r²SCAN+rVV10 predicts that Ce-substituted Pca2₁ HfO₂, 6.25% of cation sites (lattice-matched to the polar phase's (001) plane under +1% biaxial strain, own minimum-energy orientation, cation disorder from a single Hf₃₀Ce₂O₆₄ SQS) has an average Bader charge per Ce atom of 2.41 e, an average Bader charge per Hf atom of 2.73 e and an average Bader charge per O atom of -1.36 e.